Computed values

VCuKRbSe$_{4}$ (space group #5)
functional: r2SCAN+rVV10
energy of formation: -1.05 eV/atom

MoW$_{12}$Ta$_{3}$N$_{24}$ (space group #162)
functional: r²SCAN
energy of formation: -0.71 eV/atom

BiW$_{5}$Ti$_{2}$K (space group #129)
functional: r2SCAN+rVV10
energy of formation: -0.10 eV/atom

CrTi5N6 (space group C2/m)
functional: r²SCAN
energy of formation: -1.74 eV/atom

V2S3 (space group P21/m)
functional: r2SCAN+rVV10
energy of formation: -1.24 eV/atom

TaHf$_{2}$LaC$_{2}$N$_{2}$ (space group #166)
functional: r²SCAN
energy of formation: -1.33 eV/atom

AcNaCs$_{2}$H$_{6}$ (space group #225)
functional: r²SCAN
energy of formation: -0.30 eV/atom

6H-perovskite Ru$_{2}$LaBa$_{3}$O$_{9}$
functional: r²SCAN
energy of formation: -2.46 eV/atom